Relaxed structures from a DFT study of these cases:
- an S vacancy with added H near the interface of amorphous HfO2 on monolayer WS2
- an S vacancy near the interface of amorphous HfO2 on monolayer WS2

They can include metastable forms and reference structures, such as a clean host or a free molecule. Learned potentials proposed many of the starting structures, and made any amorphous part.

A periodic cell (H9Hf46O96S31W16, net moment 1 μB), relaxed in r2SCAN+rVV10:
198
Lattice="12.6808 0 0 0 10.9819 0 0 0 19.6542" pbc="T T T"
S 6.039 4.125 1.449
S 1.281 1.337 1.527
S 7.583 1.339 1.507
S 4.423 1.371 1.451
S 2.816 4.123 1.485
S 9.207 4.085 1.528
S 12.374 4.089 1.533
S 10.788 6.843 1.506
S 1.268 6.862 1.516
S 4.415 6.863 1.518
S 7.61 6.865 1.5
S 2.849 9.62 1.495
S 6.026 9.615 1.513
S 9.199 9.622 1.545
S 12.379 9.612 1.517
S 10.788 1.357 1.566
W 4.438 3.221 2.969
W 2.917 0.433 3.062
W 5.939 0.431 3.056
W 12.385 0.433 3.111
W 9.166 0.455 3.101
W 1.296 3.173 3.093
W 7.575 3.185 3.053
W 10.787 3.194 3.111
W 2.851 5.93 3.078
W 6.021 5.934 3.051
W 9.186 5.936 3.065
W 12.376 5.934 3.081
W 1.285 8.687 3.082
W 4.439 8.699 3.07
W 7.589 8.684 3.08
W 10.799 8.673 3.069
H 4.444 1.035 4.086
S 1.337 1.338 4.64
S 7.511 1.365 4.631
S 2.914 4.062 4.628
S 5.981 4.076 4.597
S 9.161 4.106 4.636
S 1.286 6.848 4.649
S 7.594 6.845 4.626
S 10.768 6.838 4.625
S 4.448 6.853 4.625
S 2.888 9.615 4.649
S 9.191 9.57 4.612
S 12.382 9.571 4.639
S 10.761 1.355 4.669
S 12.39 4.112 4.655
S 5.99 9.618 4.654
H 9.004 10.112 6.707
H 11.233 7.432 7.027
O 2.494 2.031 7.228
H 9.014 3.409 7.171
O 12.064 2.577 7.342
O 11.899 10.663 7.288
H 6.295 5.43 7.44
O 12.124 7.512 7.39
O 9.148 10.791 7.376
Hf 10.724 1.2 7.568
O 1.6 4.765 7.618
O 6.705 6.304 7.567
O 3.646 6.628 7.635
O 5.334 3.882 7.796
O 4.311 9.791 7.833
O 8.943 2.814 7.938
O 1.909 9.775 7.979
Hf 3.102 0.52 8.332
O 5.174 1.095 8.265
Hf 1.05 2.854 8.345
Hf 3.602 4.736 8.279
O 11.017 4.982 8.36
Hf 12.654 9.286 8.427
O 7.566 8.974 8.492
Hf 0.11 5.819 8.581
Hf 6.593 2.595 8.671
Hf 3.26 8.219 8.654
Hf 5.981 10.208 8.864
O 1.303 7.508 9.075
O 7.5 0.68 9.268
O 1.046 1.116 9.31
Hf 7.204 7.039 9.278
O 9.118 6.433 9.438
O 10.705 8.846 9.43
Hf 9.099 10.058 9.426
O 10.47 0.72 9.465
O 2.99 3.199 9.585
O 7.473 4.414 9.574
Hf 9.607 4.401 9.628
O 5.299 8.085 9.594
O 0.606 4.259 9.92
O 3.704 5.562 10.162
O 3.172 0.182 10.336
O 0.451 9.7 10.378
O 5.949 2.546 10.536
O 12.188 6.545 10.459
O 11.127 3.193 10.594
O 3.062 8.29 10.788
O 5.793 10.573 10.797
O 8.441 8.539 10.868
O 8.561 2.661 11.026
Hf 10.214 7.352 10.96
O 6.508 6.231 11.116
Hf 1.17 0.526 11.206
Hf 0.886 7.928 11.196
Hf 10.313 1.574 11.342
Hf 4.623 6.965 11.324
O 8.878 10.931 11.335
Hf 7.104 1.073 11.444
Hf 2.937 4.003 11.445
O 10.256 5.338 11.4
Hf 6.848 4.17 11.571
Hf 12.202 4.676 11.65
Hf 4.04 10.186 11.874
O 1.52 5.452 11.975
O 1.795 2.311 12.102
O 11.643 8.265 12.148
O 12.049 0.766 12.222
O 4.883 4.278 12.284
O 5.251 8.605 12.503
O 2.079 10.25 12.51
Hf 8.268 9.303 12.781
O 9.288 7.399 13.009
O 4.546 0.634 13.066
O 6.862 2.449 13.056
O 8.203 4.69 13.051
O 1.519 7.895 13.056
O 3.768 6.565 13.169
O 7.144 10.886 13.201
O 9.815 1.706 13.322
O 12.315 3.587 13.384
O 9.963 9.838 13.545
O 2.794 4.037 13.69
O 12.205 6.16 13.668
Hf 1.803 6.083 14.008
Hf 11.07 7.948 14.082
Hf 11.19 0.37 14.163
Hf 1.343 2.606 14.156
O 6.037 5.968 14.213
Hf 8.548 3.032 14.301
Hf 8.071 6.297 14.413
Hf 5.047 7.766 14.355
O 7.206 8.329 14.418
Hf 1.621 9.462 14.403
Hf 5.909 0.904 14.465
Hf 4.653 4.484 14.456
O 12.264 9.594 14.579
O 1.73 0.556 14.687
O 3.577 9.113 14.854
O 4.805 2.523 15.148
Hf 11.58 4.791 15.189
O 10.012 6.181 15.154
O 0.957 4.574 15.34
O 12.458 1.775 15.37
O 1.394 7.543 15.401
O 10.199 3.283 15.484
O 7.831 4.543 15.533
O 3.451 5.829 15.498
O 7.538 1.804 15.555
O 5.728 10.307 15.682
O 10.195 0.553 15.837
O 9.937 8.724 15.902
O 2.288 2.611 16.125
O 12.004 6.57 16.42
O 5.263 7.809 16.386
O 7.872 6.945 16.5
O 5.311 4.519 16.621
Hf 7.103 8.907 16.607
Hf 1.302 0.738 16.736
O 1.663 9.687 16.664
Hf 3.916 9.526 16.865
Hf 11.239 2.108 17.061
Hf 4.256 2.48 17.114
Hf 10.187 7.123 17.13
O 11.846 4.108 17.18
O 8.096 10.538 17.189
O 3.364 0.548 17.316
Hf 1.25 4.003 17.309
Hf 0.847 7.744 17.266
O 12.089 0.141 17.433
Hf 7.22 5.086 17.35
Hf 10.277 10.194 17.379
Hf 7.767 1.572 17.523
Hf 3.828 6.007 17.466
O 3.088 7.931 17.827
O 5.821 1.582 17.936
O 1.648 5.94 17.871
O 0.57 2.234 18.033
O 11.623 8.474 17.958
O 3.274 4.016 18.07
O 9.763 1.295 18.22
O 7.844 3.452 18.168
O 5.672 9.461 18.158
O 9.19 5.672 18.255
O 8.976 8.521 18.282
O 5.696 6.119 18.534
H 5.862 10.341 18.521
H 9.565 4.881 18.658
H 5.86 6.93 19.03
H 8.864 8.351 19.223

A periodic cell (H9Hf46O96S31W16, net moment 1 μB), relaxed in r2SCAN+rVV10:
198
Lattice="12.6808 0 0 0 10.9819 0 0 0 19.6542" pbc="T T T"
S 7.684 1.364 1.44
S 1.327 1.355 1.503
S 4.487 1.361 1.454
S 10.854 1.365 1.531
S 2.907 4.115 1.524
S 6.031 4.098 1.497
S 9.249 4.093 1.511
S 12.424 4.111 1.513
S 7.644 6.837 1.499
S 10.84 6.843 1.494
S 1.339 6.866 1.526
S 2.913 9.639 1.513
S 6.079 9.569 1.481
S 9.259 9.609 1.516
S 12.446 9.61 1.503
S 4.466 6.869 1.55
W 6.099 0.438 2.968
W 7.63 3.172 3.04
W 10.857 8.677 3.05
W 12.436 0.443 3.091
W 2.922 0.524 3.061
W 9.234 0.459 3.059
W 4.438 3.14 3.056
W 1.328 3.188 3.086
W 10.837 3.2 3.086
W 2.908 5.934 3.108
W 6.062 5.926 3.076
W 9.235 5.935 3.056
W 12.428 5.944 3.075
W 1.343 8.702 3.081
W 4.497 8.72 3.083
W 7.648 8.674 3.057
H 4.155 1.556 4.102
S 1.341 1.371 4.648
S 7.592 1.357 4.604
S 10.808 1.359 4.64
S 6.035 4.051 4.611
S 9.213 4.103 4.619
S 12.422 4.123 4.645
S 7.653 6.849 4.626
S 10.816 6.848 4.611
S 4.504 6.872 4.649
S 9.249 9.578 4.583
S 12.432 9.582 4.626
S 2.937 9.675 4.636
S 6.072 9.661 4.62
S 2.919 4.071 4.664
S 1.329 6.866 4.656
H 9.002 10.111 6.692
H 11.224 7.437 7.022
O 2.483 2.036 7.228
H 9.005 3.413 7.163
O 12.053 2.578 7.337
O 11.888 10.663 7.28
H 6.281 5.433 7.433
O 12.114 7.515 7.385
O 9.137 10.791 7.363
Hf 10.712 1.2 7.558
O 1.587 4.766 7.615
O 6.693 6.307 7.558
O 3.632 6.627 7.628
O 5.32 3.884 7.789
O 4.3 9.791 7.828
O 8.931 2.817 7.929
O 1.898 9.776 7.974
Hf 3.091 0.52 8.326
O 5.162 1.096 8.257
Hf 1.036 2.855 8.344
Hf 3.588 4.736 8.276
O 11.006 4.984 8.354
Hf 12.644 9.289 8.422
O 7.554 8.974 8.485
Hf 0.097 5.821 8.576
Hf 3.25 8.219 8.65
Hf 6.58 2.597 8.664
Hf 5.97 10.209 8.855
O 1.292 7.51 9.071
O 7.489 0.683 9.258
O 1.031 1.116 9.305
Hf 7.191 7.039 9.271
O 9.106 6.435 9.431
O 10.693 8.849 9.423
Hf 9.087 10.06 9.417
O 10.457 0.723 9.455
O 2.977 3.201 9.583
O 7.46 4.417 9.567
Hf 9.594 4.403 9.621
O 5.287 8.084 9.588
O 0.595 4.261 9.917
O 3.69 5.566 10.157
O 3.16 0.185 10.329
O 0.439 9.7 10.374
O 5.936 2.548 10.528
O 12.174 6.547 10.453
O 11.114 3.195 10.588
O 3.051 8.291 10.784
O 5.781 10.574 10.788
O 8.429 8.541 10.861
O 8.548 2.663 11.017
Hf 10.201 7.355 10.954
O 6.496 6.233 11.111
Hf 1.158 0.528 11.201
Hf 0.874 7.929 11.191
Hf 10.3 1.575 11.333
Hf 4.611 6.966 11.321
O 8.866 10.933 11.326
Hf 7.092 1.075 11.436
Hf 2.922 4.007 11.441
O 10.242 5.34 11.394
Hf 6.835 4.172 11.565
Hf 12.187 4.679 11.645
Hf 4.029 10.188 11.867
O 1.507 5.457 11.97
O 1.781 2.314 12.098
O 11.63 8.267 12.142
O 12.035 0.768 12.214
O 4.869 4.283 12.278
O 5.24 8.608 12.496
O 2.069 10.254 12.505
Hf 8.254 9.305 12.773
O 6.849 2.451 13.048
O 8.188 4.693 13.045
O 9.275 7.401 13.002
O 4.535 0.637 13.058
O 1.505 7.898 13.052
O 3.756 6.57 13.168
O 7.132 10.889 13.194
O 9.801 1.709 13.314
O 12.302 3.59 13.379
O 9.949 9.841 13.537
O 2.78 4.04 13.684
O 12.19 6.163 13.663
Hf 1.789 6.086 14.004
Hf 11.056 7.951 14.075
Hf 11.175 0.373 14.155
Hf 1.329 2.609 14.151
O 6.023 5.972 14.209
Hf 8.533 3.034 14.295
Hf 8.057 6.3 14.407
Hf 5.037 7.774 14.351
O 7.194 8.332 14.412
Hf 1.607 9.465 14.398
Hf 5.895 0.906 14.459
Hf 4.638 4.488 14.453
O 12.25 9.598 14.572
O 1.717 0.559 14.681
O 3.561 9.113 14.85
O 4.791 2.525 15.143
O 9.997 6.184 15.148
Hf 11.566 4.794 15.184
O 0.943 4.577 15.334
O 12.445 1.777 15.363
O 1.378 7.546 15.397
O 7.523 1.808 15.55
O 10.185 3.286 15.477
O 7.815 4.545 15.527
O 3.433 5.828 15.496
O 5.714 10.306 15.669
O 10.182 0.556 15.829
O 9.921 8.727 15.894
O 2.274 2.614 16.12
O 11.988 6.572 16.417
O 5.25 7.81 16.384
O 7.857 6.946 16.491
O 5.295 4.522 16.617
Hf 7.09 8.911 16.603
Hf 1.287 0.74 16.73
O 1.647 9.689 16.66
Hf 3.9 9.527 16.86
Hf 11.225 2.11 17.054
Hf 4.241 2.483 17.109
Hf 10.17 7.126 17.123
O 11.832 4.11 17.174
O 8.081 10.545 17.18
O 3.349 0.551 17.309
Hf 1.234 4.005 17.304
Hf 7.204 5.089 17.345
Hf 0.83 7.747 17.261
O 12.074 0.143 17.426
Hf 10.261 10.198 17.372
Hf 7.753 1.577 17.519
Hf 3.812 6.009 17.462
O 3.072 7.933 17.822
O 5.806 1.582 17.93
O 1.631 5.943 17.868
O 0.555 2.236 18.028
O 11.603 8.478 17.953
O 3.257 4.018 18.069
O 5.654 9.477 18.147
O 9.75 1.299 18.212
O 7.827 3.457 18.164
O 9.175 5.675 18.248
O 8.948 8.522 18.267
O 5.678 6.114 18.535
H 5.842 10.36 18.502
H 9.55 4.883 18.652
H 5.842 6.918 19.043
H 8.832 8.367 19.21

A periodic cell (H9Hf46O96S31W16, charge +1), relaxed in r2SCAN+rVV10:
198
Lattice="12.6808 0 0 0 10.9819 0 0 0 19.6542" pbc="T T T"
S 4.466 1.405 1.443
S 1.32 1.378 1.5
S 7.631 1.38 1.482
S 10.832 1.393 1.538
S 2.911 4.149 1.52
S 6.034 4.149 1.484
S 9.243 4.125 1.514
S 12.427 4.13 1.52
S 1.331 6.89 1.522
S 4.463 6.91 1.544
S 7.636 6.893 1.504
S 10.832 6.873 1.493
S 12.429 9.64 1.498
S 2.896 9.664 1.495
S 6.069 9.665 1.512
S 9.241 9.653 1.525
W 2.922 0.506 3.043
W 6.023 0.514 3.038
W 4.483 3.195 3.039
W 7.619 3.214 3.047
W 9.216 0.491 3.081
W 12.426 0.469 3.091
W 1.344 3.205 3.087
W 10.832 3.228 3.091
W 2.906 5.971 3.106
W 6.057 5.974 3.078
W 9.227 5.973 3.056
W 12.423 5.97 3.075
W 1.329 8.726 3.077
W 7.636 8.726 3.074
W 10.844 8.708 3.052
W 4.484 8.761 3.082
H 4.489 1.4 4.038
S 1.356 1.382 4.635
S 7.585 1.409 4.628
S 10.807 1.39 4.646
S 6.043 4.107 4.617
S 9.211 4.141 4.623
S 12.429 4.144 4.644
S 7.647 6.89 4.63
S 10.812 6.877 4.611
S 9.245 9.609 4.597
S 12.421 9.609 4.627
S 2.921 9.687 4.637
S 6.047 9.692 4.64
S 2.941 4.094 4.65
S 1.322 6.891 4.655
S 4.495 6.914 4.652
H 9.046 10.099 6.72
H 11.165 7.42 7.113
O 2.477 2.014 7.201
H 9.035 3.412 7.179
O 12.063 2.566 7.309
O 11.871 10.647 7.265
H 6.29 5.422 7.448
O 12.088 7.503 7.382
O 9.129 10.809 7.365
O 6.706 6.298 7.544
Hf 10.719 1.198 7.591
O 1.592 4.759 7.599
O 3.633 6.623 7.613
O 5.321 3.877 7.774
O 4.299 9.784 7.816
O 8.95 2.8 7.93
O 1.894 9.768 7.954
Hf 3.088 0.511 8.322
O 5.16 1.088 8.25
Hf 1.042 2.848 8.333
Hf 3.593 4.733 8.276
O 11.002 4.974 8.345
Hf 12.638 9.278 8.418
O 7.556 8.972 8.479
Hf 0.097 5.809 8.574
Hf 3.247 8.212 8.642
Hf 6.577 2.587 8.669
Hf 5.967 10.201 8.857
O 1.288 7.505 9.055
O 7.488 0.678 9.261
O 1.027 1.108 9.294
Hf 7.194 7.036 9.266
O 9.105 6.427 9.429
O 10.687 8.838 9.415
Hf 9.085 10.054 9.428
O 10.474 0.703 9.476
O 2.973 3.189 9.567
O 7.462 4.401 9.56
Hf 9.595 4.396 9.624
O 5.287 8.079 9.579
O 0.588 4.25 9.901
O 3.694 5.553 10.152
O 3.154 0.172 10.323
O 12.178 6.538 10.45
O 0.434 9.693 10.364
O 5.93 2.541 10.529
O 11.113 3.184 10.586
O 3.048 8.28 10.774
O 5.777 10.568 10.788
O 8.428 8.534 10.859
O 8.545 2.655 11.026
Hf 10.201 7.345 10.954
O 6.495 6.224 11.1
Hf 1.152 0.519 11.195
Hf 0.873 7.924 11.186
Hf 10.299 1.57 11.348
Hf 4.61 6.96 11.316
O 8.864 10.927 11.332
Hf 7.088 1.067 11.441
Hf 2.928 3.988 11.438
O 10.245 5.331 11.392
Hf 6.837 4.165 11.564
Hf 12.191 4.666 11.643
Hf 4.025 10.181 11.866
O 1.511 5.433 11.963
O 1.78 2.303 12.09
O 11.629 8.259 12.14
O 12.036 0.757 12.223
O 4.871 4.271 12.278
O 5.234 8.598 12.494
O 2.061 10.242 12.498
Hf 8.255 9.296 12.775
O 8.187 4.684 13.048
O 9.274 7.392 13.001
O 1.504 7.884 13.045
O 4.53 0.63 13.058
O 6.845 2.442 13.052
O 3.756 6.556 13.161
O 7.127 10.877 13.195
O 9.8 1.696 13.325
O 12.299 3.574 13.376
O 9.949 9.829 13.544
O 2.784 4.022 13.681
O 12.19 6.147 13.651
Hf 1.792 6.071 13.996
Hf 1.329 2.594 14.148
Hf 11.059 7.938 14.073
Hf 11.176 0.359 14.164
O 6.022 5.959 14.211
Hf 8.533 3.026 14.296
Hf 5.032 7.758 14.347
Hf 4.64 4.471 14.447
Hf 8.056 6.29 14.407
O 7.19 8.323 14.411
Hf 1.609 9.452 14.393
Hf 5.892 0.896 14.458
O 12.25 9.582 14.58
O 1.716 0.546 14.681
O 3.566 9.109 14.848
O 4.793 2.515 15.149
O 9.995 6.173 15.146
Hf 11.566 4.782 15.176
O 0.943 4.563 15.328
O 12.446 1.766 15.37
O 1.393 7.532 15.39
O 7.522 1.796 15.549
O 10.184 3.276 15.482
O 7.816 4.535 15.534
O 3.435 5.812 15.491
O 5.716 10.306 15.685
O 10.181 0.546 15.841
O 9.912 8.722 15.905
O 2.276 2.601 16.122
O 11.99 6.574 16.394
O 5.25 7.801 16.381
O 7.855 6.94 16.497
O 5.294 4.51 16.629
Hf 7.092 8.906 16.593
Hf 1.287 0.729 16.731
O 1.651 9.677 16.659
Hf 3.902 9.516 16.859
Hf 11.224 2.103 17.056
Hf 4.241 2.47 17.113
Hf 10.172 7.114 17.117
O 11.832 4.106 17.174
Hf 0.833 7.736 17.25
O 8.081 10.533 17.209
O 3.348 0.539 17.322
Hf 1.234 3.995 17.298
Hf 7.198 5.082 17.345
O 12.074 0.135 17.441
Hf 10.263 10.185 17.379
Hf 7.754 1.572 17.512
Hf 3.811 5.996 17.455
O 3.078 7.922 17.829
O 5.808 1.573 17.945
O 1.63 5.932 17.868
O 0.556 2.23 18.035
O 11.612 8.461 17.957
O 3.257 4.005 18.079
O 9.746 1.304 18.225
O 7.812 3.453 18.184
O 5.66 9.448 18.162
O 9.178 5.668 18.257
O 8.966 8.507 18.288
O 5.675 6.131 18.547
H 5.857 10.338 18.496
H 9.559 4.854 18.608
H 5.834 7.006 18.924
H 8.85 8.287 19.216

A periodic cell (H9Hf46O96S31W16, charge +1), relaxed in r2SCAN+rVV10:
198
Lattice="12.6808 0 0 0 10.9819 0 0 0 19.6542" pbc="T T T"
S 4.354 1.394 1.385
S 1.197 1.369 1.481
S 7.52 1.375 1.476
S 10.709 1.393 1.547
S 2.788 4.137 1.487
S 5.926 4.134 1.46
S 9.131 4.127 1.514
S 12.293 4.132 1.505
S 1.206 6.89 1.498
S 4.349 6.899 1.507
S 7.529 6.893 1.496
S 10.71 6.876 1.497
S 12.3 9.639 1.493
S 2.778 9.661 1.467
S 5.954 9.663 1.498
S 9.12 9.655 1.531
W 2.84 0.517 3
W 5.875 0.526 3.007
W 4.367 3.15 2.989
W 7.505 3.212 3.035
W 5.937 5.965 3.049
W 4.364 8.751 3.048
W 9.095 0.489 3.087
W 12.305 0.463 3.082
W 1.215 3.205 3.052
W 10.714 3.23 3.093
W 2.791 5.967 3.067
W 9.108 5.971 3.059
W 12.308 5.969 3.064
W 1.212 8.726 3.054
W 7.514 8.724 3.065
W 10.722 8.709 3.054
S 1.261 1.378 4.592
S 7.432 1.408 4.614
S 2.834 4.072 4.598
S 5.906 4.082 4.583
S 9.087 4.138 4.623
S 12.322 4.144 4.631
S 1.221 6.888 4.629
S 4.374 6.905 4.615
S 7.513 6.885 4.618
S 10.699 6.875 4.611
S 9.113 9.605 4.6
S 12.311 9.605 4.616
S 2.82 9.702 4.602
S 5.905 9.706 4.613
S 10.694 1.39 4.655
H 2.941 2.395 6.399
H 8.999 10.122 6.709
H 11.277 7.45 6.966
O 2.519 2.047 7.191
H 9.03 3.419 7.171
O 11.945 10.701 7.289
O 12.095 2.596 7.423
H 6.31 5.428 7.434
O 12.152 7.532 7.367
O 9.185 10.785 7.385
Hf 10.737 1.217 7.565
O 1.631 4.747 7.647
O 6.703 6.303 7.585
O 3.659 6.639 7.654
O 5.315 3.861 7.806
O 8.973 2.823 7.939
O 4.328 9.795 7.876
O 1.939 9.779 7.995
O 5.169 1.094 8.278
Hf 3.631 4.773 8.335
Hf 3.145 0.47 8.398
O 11.036 5.009 8.359
Hf 12.662 9.303 8.418
Hf 1.016 2.929 8.491
O 7.591 8.978 8.502
Hf 0.114 5.862 8.575
Hf 6.612 2.601 8.69
Hf 3.276 8.22 8.684
Hf 6.014 10.204 8.891
O 1.316 7.526 9.08
O 7.511 0.688 9.267
O 1.165 1.115 9.28
Hf 7.228 7.039 9.287
O 9.139 6.435 9.445
O 10.736 8.853 9.424
Hf 9.13 10.062 9.431
O 10.496 0.731 9.462
O 2.982 3.2 9.595
O 7.493 4.407 9.572
Hf 9.631 4.407 9.632
O 5.327 8.09 9.61
O 0.577 4.288 9.927
O 3.745 5.548 10.207
O 3.223 0.149 10.355
O 0.468 9.725 10.366
O 5.966 2.547 10.549
O 12.213 6.559 10.464
O 11.151 3.201 10.608
O 3.084 8.278 10.803
O 5.822 10.57 10.821
O 8.471 8.544 10.874
O 8.583 2.664 11.03
Hf 10.235 7.358 10.971
O 6.539 6.227 11.124
Hf 1.199 0.518 11.217
Hf 0.896 7.957 11.203
Hf 10.336 1.577 11.35
Hf 4.661 6.976 11.344
O 8.902 10.938 11.336
O 10.273 5.347 11.406
Hf 7.132 1.076 11.463
Hf 3 3.981 11.499
Hf 6.886 4.169 11.588
Hf 12.211 4.694 11.7
Hf 4.085 10.178 11.925
O 1.555 5.399 11.991
O 1.836 2.296 12.106
O 12.082 0.764 12.213
O 11.665 8.278 12.152
O 4.93 4.26 12.317
O 5.291 8.601 12.523
O 2.096 10.241 12.505
Hf 8.292 9.298 12.794
O 9.315 7.397 13.016
O 4.574 0.644 13.086
O 6.896 2.444 13.069
O 8.238 4.684 13.063
O 1.534 7.88 13.056
O 3.792 6.562 13.17
O 7.17 10.883 13.213
O 9.845 1.703 13.326
O 12.336 3.562 13.393
O 12.213 6.134 13.636
O 9.988 9.834 13.551
O 2.842 4.012 13.71
Hf 1.844 6.073 14.014
Hf 11.094 7.941 14.094
Hf 11.217 0.366 14.168
Hf 1.373 2.591 14.171
O 6.066 5.957 14.219
Hf 8.577 3.028 14.319
Hf 8.099 6.292 14.425
Hf 5.074 7.749 14.378
O 7.232 8.321 14.428
Hf 1.644 9.448 14.412
Hf 5.946 0.896 14.492
Hf 4.697 4.465 14.492
O 12.289 9.588 14.582
O 1.756 0.545 14.688
O 3.608 9.114 14.846
O 4.839 2.506 15.178
Hf 11.607 4.781 15.192
O 10.036 6.166 15.157
O 0.987 4.567 15.336
O 12.488 1.766 15.379
O 1.431 7.532 15.398
O 10.229 3.275 15.495
O 7.849 4.534 15.544
O 3.488 5.828 15.502
O 7.57 1.795 15.57
O 5.754 10.297 15.693
O 10.228 0.544 15.841
O 9.966 8.712 15.903
O 2.313 2.6 16.133
O 12.032 6.581 16.388
O 5.288 7.799 16.398
O 7.9 6.937 16.508
O 5.336 4.514 16.636
Hf 7.133 8.9 16.621
Hf 1.324 0.728 16.743
O 1.687 9.676 16.659
Hf 3.942 9.519 16.87
Hf 11.266 2.103 17.069
Hf 4.278 2.462 17.139
Hf 10.216 7.111 17.133
O 11.875 4.111 17.182
O 8.127 10.532 17.194
O 3.383 0.536 17.329
Hf 1.276 3.996 17.312
Hf 0.874 7.737 17.266
O 12.116 0.132 17.443
Hf 7.245 5.081 17.365
Hf 10.305 10.185 17.382
Hf 7.792 1.564 17.54
Hf 3.853 6.001 17.478
O 3.111 7.926 17.828
O 1.67 5.935 17.871
O 5.845 1.562 17.95
O 0.59 2.23 18.036
O 11.653 8.456 17.961
O 3.296 4.009 18.08
O 9.79 1.289 18.223
O 7.859 3.445 18.184
O 5.699 9.453 18.162
O 9.219 5.66 18.256
O 9.006 8.512 18.282
O 5.716 6.116 18.547
H 5.886 10.332 18.526
H 9.596 4.87 18.661
H 5.884 6.934 19.03
H 8.893 8.343 19.223

A periodic cell (H9Hf46O96S31W16, charge +1), relaxed in r2SCAN+rVV10:
198
Lattice="12.6808 0 0 0 10.9819 0 0 0 19.6542" pbc="T T T"
S 4.498 1.419 1.421
S 1.355 1.394 1.513
S 7.66 1.396 1.486
S 9.281 4.141 1.524
S 12.453 4.149 1.531
S 2.942 4.157 1.527
S 6.065 4.155 1.491
S 1.36 6.907 1.531
S 4.491 6.922 1.548
S 7.667 6.91 1.509
S 10.863 6.892 1.507
S 2.929 9.684 1.501
S 6.098 9.683 1.517
S 9.275 9.67 1.534
S 12.461 9.658 1.514
S 10.866 1.411 1.555
W 2.989 0.54 3.037
W 6.026 0.548 3.029
W 4.515 3.172 3.031
W 7.654 3.231 3.049
W 9.244 0.507 3.087
W 12.458 0.485 3.104
W 1.37 3.225 3.091
W 10.864 3.245 3.107
W 2.939 5.983 3.108
W 6.086 5.986 3.078
W 9.255 5.988 3.065
W 12.455 5.987 3.086
W 1.363 8.744 3.084
W 7.667 8.743 3.076
W 10.874 8.728 3.064
W 4.514 8.773 3.08
S 1.413 1.401 4.632
S 7.592 1.428 4.623
S 2.985 4.089 4.647
S 6.065 4.101 4.612
S 9.238 4.157 4.633
S 4.527 6.926 4.649
S 7.671 6.907 4.633
S 10.84 6.894 4.617
S 9.268 9.628 4.607
S 12.457 9.624 4.636
S 2.969 9.722 4.634
S 6.065 9.727 4.636
S 10.832 1.403 4.666
S 12.463 4.163 4.655
S 1.36 6.907 4.663
H 8.994 10.161 6.707
H 5.028 1.326 7.04
H 11.163 7.261 7.066
H 9.095 3.44 7.194
O 2.538 1.909 7.326
O 11.883 10.609 7.329
O 12.109 2.556 7.369
H 6.313 5.447 7.372
O 12.051 7.408 7.42
O 9.136 10.818 7.399
O 6.734 6.304 7.544
Hf 10.758 1.182 7.586
O 1.635 4.716 7.641
O 3.679 6.57 7.622
O 5.69 1.083 7.701
O 5.378 3.821 7.835
O 1.77 9.56 7.858
O 8.98 2.848 7.96
O 4.205 9.883 7.963
Hf 3.647 4.692 8.315
Hf 2.689 0.274 8.364
Hf 1.082 2.853 8.389
O 11.011 4.94 8.363
O 7.558 8.956 8.493
Hf 12.509 9.165 8.453
Hf 0.113 5.759 8.602
Hf 3.244 8.13 8.648
Hf 6.796 2.688 8.676
Hf 6.003 10.188 8.778
O 1.316 7.408 9.099
O 7.472 0.669 9.298
O 0.924 1.047 9.303
Hf 7.208 6.987 9.287
O 9.148 6.457 9.443
Hf 9.066 10.071 9.448
O 10.448 0.716 9.481
O 5.295 8.039 9.545
O 10.662 8.842 9.454
O 2.96 3.209 9.618
O 7.49 4.5 9.571
Hf 9.627 4.427 9.662
O 0.573 4.216 9.944
O 3.716 5.555 10.174
O 3.086 0.186 10.319
O 0.46 9.645 10.355
O 5.943 2.557 10.457
O 12.152 6.532 10.453
O 11.096 3.198 10.642
O 5.699 10.589 10.686
O 3.055 8.283 10.768
O 8.413 8.539 10.882
O 8.506 2.658 10.955
Hf 10.192 7.354 11.004
O 6.498 6.226 11.139
Hf 1.099 0.509 11.249
Hf 0.88 7.88 11.208
Hf 4.622 6.979 11.329
O 8.828 10.938 11.349
Hf 7.024 1.052 11.423
Hf 10.259 1.576 11.353
O 10.238 5.345 11.442
Hf 2.921 4.005 11.476
Hf 6.821 4.159 11.587
Hf 12.18 4.675 11.693
Hf 4.004 10.194 11.849
O 1.5 5.466 11.97
O 1.755 2.299 12.105
O 11.992 0.741 12.222
O 11.64 8.256 12.161
O 4.868 4.244 12.3
O 5.221 8.628 12.491
O 2.053 10.256 12.512
Hf 8.243 9.301 12.796
O 4.56 0.67 12.983
O 6.852 2.439 13.027
O 9.272 7.399 13.023
O 8.174 4.682 13.05
O 1.517 7.897 13.063
O 3.757 6.559 13.16
O 7.082 10.863 13.175
O 9.779 1.713 13.323
O 12.291 3.575 13.403
O 9.94 9.835 13.551
O 2.765 4.038 13.695
O 12.185 6.147 13.665
Hf 1.783 6.085 14.024
Hf 11.053 7.945 14.105
Hf 11.152 0.371 14.183
Hf 1.321 2.601 14.177
O 6.01 5.971 14.215
Hf 8.518 3.031 14.314
Hf 8.044 6.296 14.421
Hf 5.026 7.777 14.356
O 7.178 8.326 14.417
Hf 1.595 9.46 14.417
Hf 5.875 0.9 14.458
Hf 4.63 4.487 14.474
O 12.238 9.601 14.585
O 1.71 0.556 14.691
O 3.551 9.116 14.854
O 4.765 2.51 15.141
Hf 11.553 4.786 15.204
O 9.984 6.172 15.159
O 12.43 1.767 15.38
O 0.932 4.573 15.352
O 1.361 7.544 15.405
O 7.497 1.79 15.539
O 10.168 3.277 15.492
O 7.793 4.54 15.533
O 3.422 5.835 15.499
O 5.697 10.305 15.67
O 10.155 0.555 15.848
O 9.914 8.72 15.907
O 2.255 2.607 16.136
O 11.973 6.58 16.41
O 5.234 7.808 16.383
O 7.844 6.941 16.498
O 5.278 4.513 16.614
Hf 7.073 8.902 16.618
Hf 1.27 0.734 16.748
O 1.633 9.683 16.668
Hf 3.887 9.523 16.872
Hf 11.208 2.103 17.076
Hf 4.226 2.474 17.117
Hf 10.156 7.12 17.139
O 11.815 4.109 17.189
O 8.066 10.535 17.183
O 3.334 0.544 17.321
Hf 1.219 3.999 17.324
Hf 0.815 7.744 17.276
O 12.056 0.133 17.435
Hf 7.191 5.081 17.357
Hf 10.244 10.19 17.396
Hf 7.739 1.565 17.516
Hf 3.795 6.004 17.472
O 3.058 7.927 17.827
O 5.797 1.578 17.927
O 1.614 5.94 17.875
O 0.533 2.228 18.041
O 11.589 8.466 17.97
O 3.244 4.014 18.073
O 9.733 1.282 18.23
O 7.823 3.445 18.159
O 5.641 9.458 18.157
O 9.153 5.672 18.259
O 8.934 8.518 18.282
O 5.662 6.103 18.534
H 5.832 10.33 18.537
H 9.527 4.887 18.677
H 5.825 6.892 19.065
H 8.812 8.337 19.22
